DFT results

* ZnTe (F-43m) with Na on 6.25% of the Zn sites (1.1×10²¹ cm⁻³), periodic array of neutral dopants, at the undoped r2SCAN+rVV10 lattice: r2SCAN (remark: not checked against measurements) Δ(E_VBM − E_F) on switching on spin-orbit coupling for the pristine host in the rigid-band approximation (RBA) at the same p-type carrier density 0.173 eV
* AlP (F-43m) with Be on 6.25% of the Al sites (1.5×10²¹ cm⁻³), periodic array of neutral dopants, at the undoped r2SCAN lattice: r2SCAN (remark: not checked against measurements) Δ(E_VBM − E_F) on switching on spin-orbit coupling for the pristine host in the rigid-band approximation (RBA) at the same p-type carrier density 0.019 eV
* germanium-doped GaSb (F-43m) with a dopant concentration of 5.5×10²⁰ atoms/cm³ (3.12% of the gallium replaced), periodic impurities in the neutral charge state, lattice vectors from r2SCAN+rVV10 before doping: r2SCAN (remark: not checked against measurements) SOC-induced change in E_F − E_CBM (undoped host, rigid-band approximation, same electron concentration) -0.003 eV
* magnesium-doped InSb (F-43m) with a dopant concentration of 9.0×10²⁰ atoms/cm³ (6.25% of the indium replaced), periodic impurities in the neutral charge state, lattice vectors from r2SCAN+rVV10 before doping: r2SCAN (remark: not checked against measurements) Δ(E_VBM − E_F) on switching on spin-orbit coupling for the pristine host in the rigid-band approximation (RBA) at the same p-type carrier density 0.196 eV
* sulfur-doped c-BN (F-43m) (S on 6.25% of N sites, 5.3×10²¹ S atoms per cm³), host at its undoped r2SCAN lattice constants, with an ordered array of neutral impurities: r2SCAN (remark: not checked against measurements) SOC-induced change in E_F − E_CBM (undoped host, rigid-band approximation, same electron concentration) 0.000 eV
* wurtzite CdSe (P63mc) with Al on 6.25% of the Cd sites (1.1×10²¹ cm⁻³), periodic array of neutral dopants, at the undoped r2SCAN+rVV10 lattice: r2SCAN (remark: not checked against measurements) SOC-induced change in E_F − E_CBM (undoped host, rigid-band approximation, same electron concentration) 0.001 eV